Q: What does LDA give for a sheet of SnGeSeTe (Pm) (1 layer)?
A: The heat of formation is -0.11 eV per atom.

Task: estimate the PET-OMAD-S (machine-learned potential) result for the (11-20) facet of trigonal C2 Si1 Zr1 (P3m1) (6.6 Å thin film).
Answer: γ_surf 1.28 J/m²

Task: estimate the PBEsol result for Sn substituting for Ni in pyrite-type NiS2 (1/8 substitution).
Answer: near-Fermi-level density of states (DOS, window half-width ≈ 0.4 eV) 0.673 states/eV per atom

When Zn (distorted hcp, P63/mmc) is measured, the density is 7.14 g/cm³ (298 K).
Q: What does PBEsol give for Zn (Cmcm)?
A: The cell parameter a is 2.589 angstrom, the unit-cell edge length b is 4.512 angstrom, the length of lattice vector c is 4.889 angstrom, the mass density is 7.604 g/cm^3, the ⟨dNN⟩ is 2.589 angstrom and the average distance d_avg from Zn to the 12 nearest atoms is 2.732 angstrom.